Calculations on 2H-BaNiO3 (P63/mmc) (temperature: 300, mass of: Ba, mass: 40.0) with Boltzmann equation in r2SCAN+U+rVV10, with Ba's mass set to 40 yield a directionally averaged κ_L at 300 K from the r2SCAN+U phonon BTE with one element's mass altered of 13.53 W/(m K), a largest eigenvalue of the κ_l tensor at 300 K (Peierls–Boltzmann equation, r2SCAN+U, mass of one species rescaled) of 32.37 W/(m K), a lattice thermal conductivity along the least conductive direction at 300 K (BTE, r2SCAN+U, atomic mass of one element modified) of 4.12 W/(m K), a ratio of κ_ph in the most conductive direction to that in the least conductive at 300 K with one element assigned a different mass (BTE, r2SCAN with Hubbard U) of 7.86, a directionally averaged lattice thermal conductivity of the isotopically pure crystal at 300 K from the Boltzmann transport equation using r²SCAN+U, with an altered atomic mass for one element of 14.13 W/(m K) and a mean phonon Γ/ω at 300 K (r2SCAN+U BTE, atomic mass of one species altered) of 1.63 %.
Calculations on AlMoO3 (R3c, No. 161) (temperature: 300, mass of: Al, mass: 96.0) with Boltzmann equation in r2SCAN+U, with Al's mass set to 96 (remark: without scattering by spins) yield a directionally averaged κ_L at 300 K from the r2SCAN+U phonon BTE with one element's mass altered of 11.80 W/(m K), a largest eigenvalue of the κ_l tensor at 300 K (Peierls–Boltzmann equation, r2SCAN+U, mass of one species rescaled) of 12.91 W/(m K), a lattice thermal conductivity along the least conductive direction at 300 K (BTE, r2SCAN+U, atomic mass of one element modified) of 11.25 W/(m K), a ratio of κ_ph in the most conductive direction to that in the least conductive at 300 K with one element assigned a different mass (BTE, r2SCAN with Hubbard U) of 1.15, a directionally averaged lattice thermal conductivity of the isotopically pure crystal at 300 K from the Boltzmann transport equation using r²SCAN+U, with an altered atomic mass for one element of 11.94 W/(m K) and an a-axis phonon thermal conductivity κ_ph at T = 300 K (Boltzmann transport, r2SCAN with Hubbard U, one element's mass artificially changed) of 11.25 W/(m K).
Calculations on mullite-type BiMn2O5 (temperature: 300, mass of: Bi, mass: 137.3) with Boltzmann equation in r2SCAN+U, with Bi's mass set to 137.3 (remark: without scattering by spins) yield a directionally averaged κ_L at 300 K from the r2SCAN+U phonon BTE with one element's mass altered of 5.80 W/(m K), a largest eigenvalue of the κ_l tensor at 300 K (Peierls–Boltzmann equation, r2SCAN+U, mass of one species rescaled) of 6.83 W/(m K), a lattice thermal conductivity along the least conductive direction at 300 K (BTE, r2SCAN+U, atomic mass of one element modified) of 4.88 W/(m K), a ratio of κ_ph in the most conductive direction to that in the least conductive at 300 K with one element assigned a different mass (BTE, r2SCAN with Hubbard U) of 1.40, a directionally averaged lattice thermal conductivity of the isotopically pure crystal at 300 K from the Boltzmann transport equation using r²SCAN+U, with an altered atomic mass for one element of 5.83 W/(m K) and an a-axis phonon thermal conductivity κ_ph at T = 300 K (Boltzmann transport, r2SCAN with Hubbard U, one element's mass artificially changed) of 4.88 W/(m K).
Calculations on KNi2CoO6 (Cmcm, No. 63) (temperature: 300, mass of: Co, mass: 27.0) with Boltzmann equation in r2SCAN+U, with Co's mass set to 27 yield a directionally averaged κ_L at 300 K from the r2SCAN+U phonon BTE with one element's mass altered of 27.26 W/(m K), a largest eigenvalue of the κ_l tensor at 300 K (Peierls–Boltzmann equation, r2SCAN+U, mass of one species rescaled) of 42.53 W/(m K), a lattice thermal conductivity along the least conductive direction at 300 K (BTE, r2SCAN+U, atomic mass of one element modified) of 2.04 W/(m K), a ratio of κ_ph in the most conductive direction to that in the least conductive at 300 K with one element assigned a different mass (BTE, r2SCAN with Hubbard U) of 20.88, a directionally averaged lattice thermal conductivity of the isotopically pure crystal at 300 K from the Boltzmann transport equation using r²SCAN+U, with an altered atomic mass for one element of 29.18 W/(m K) and a mean phonon Γ/ω at 300 K (r2SCAN+U BTE, atomic mass of one species altered) of 0.66 %.
Calculations on RbCoMn2O6 (P-31m, No. 162) (temperature: 300, mass of: Rb, mass: 39.1) with Boltzmann equation in r2SCAN+U, with Rb's mass set to 39.1 (remark: without scattering by spins) yield a directionally averaged κ_L at 300 K from the r2SCAN+U phonon BTE with one element's mass altered of 24.47 W/(m K), a largest eigenvalue of the κ_l tensor at 300 K (Peierls–Boltzmann equation, r2SCAN+U, mass of one species rescaled) of 35.62 W/(m K), a lattice thermal conductivity along the least conductive direction at 300 K (BTE, r2SCAN+U, atomic mass of one element modified) of 2.17 W/(m K), a directionally averaged lattice thermal conductivity of the isotopically pure crystal at 300 K from the Boltzmann transport equation using r²SCAN+U, with an altered atomic mass for one element of 24.54 W/(m K), an a-axis phonon thermal conductivity κ_ph at T = 300 K (Boltzmann transport, r2SCAN with Hubbard U, one element's mass artificially changed) of 35.62 W/(m K) and a lattice thermal conductivity along the b axis at 300 K (BTE, r2SCAN+U) with the atomic mass of one element modified of 35.62 W/(m K).
Calculations on KCuO2 (Cmcm) (temperature: 300, mass of: K, mass: 12.0) with Boltzmann equation in r2SCAN+U, with K's mass set to 12 yield a directionally averaged κ_L at 300 K from the r2SCAN+U phonon BTE with one element's mass altered of 8.02 W/(m K), a largest eigenvalue of the κ_l tensor at 300 K (Peierls–Boltzmann equation, r2SCAN+U, mass of one species rescaled) of 17.29 W/(m K), a lattice thermal conductivity along the least conductive direction at 300 K (BTE, r2SCAN+U, atomic mass of one element modified) of 2.65 W/(m K), a ratio of κ_ph in the most conductive direction to that in the least conductive at 300 K with one element assigned a different mass (BTE, r2SCAN with Hubbard U) of 6.52, a directionally averaged lattice thermal conductivity of the isotopically pure crystal at 300 K from the Boltzmann transport equation using r²SCAN+U, with an altered atomic mass for one element of 8.07 W/(m K) and a mean phonon Γ/ω at 300 K (r2SCAN+U BTE, atomic mass of one species altered) of 2.77 %.
With Boltzmann equation in r2SCAN+U, with Al's mass set to 52, we obtain for AlCrO2(OH)2 (Pm, No. 6) (temperature: 300, grain: 20, mass of: Al, mass: 52.0) (remark: without scattering by spins) a directionally averaged κ_L at 300 K from the r2SCAN+U phonon BTE with one element's mass altered of 28.03 W/(m K), a largest eigenvalue of the κ_l tensor at 300 K (Peierls–Boltzmann equation, r2SCAN+U, mass of one species rescaled) of 33.50 W/(m K), a lattice thermal conductivity along the least conductive direction at 300 K (BTE, r2SCAN+U, atomic mass of one element modified) of 23.19 W/(m K), a ratio of κ_ph in the most conductive direction to that in the least conductive at 300 K with one element assigned a different mass (BTE, r2SCAN with Hubbard U) of 1.44, a directionally averaged lattice thermal conductivity of the isotopically pure crystal at 300 K from the Boltzmann transport equation using r²SCAN+U, with an altered atomic mass for one element of 28.17 W/(m K) and an a-axis phonon thermal conductivity κ_ph at T = 300 K (Boltzmann transport, r2SCAN with Hubbard U, one element's mass artificially changed) of 27.35 W/(m K).
Calculations on brannerite-type CdV2O6 (C2/m) (temperature: 300, mass of: Cd, mass: 200.6) with Boltzmann equation in r2SCAN+U, with Cd's mass set to 200.6 yield a directionally averaged κ_L at 300 K from the r2SCAN+U phonon BTE with one element's mass altered of 4.17 W/(m K), a largest eigenvalue of the κ_l tensor at 300 K (Peierls–Boltzmann equation, r2SCAN+U, mass of one species rescaled) of 6.96 W/(m K), a lattice thermal conductivity along the least conductive direction at 300 K (BTE, r2SCAN+U, atomic mass of one element modified) of 2.51 W/(m K), a ratio of κ_ph in the most conductive direction to that in the least conductive at 300 K with one element assigned a different mass (BTE, r2SCAN with Hubbard U) of 2.77, a directionally averaged lattice thermal conductivity of the isotopically pure crystal at 300 K from the Boltzmann transport equation using r²SCAN+U, with an altered atomic mass for one element of 4.19 W/(m K) and a mean phonon Γ/ω at 300 K (r2SCAN+U BTE, atomic mass of one species altered) of 3.10 %.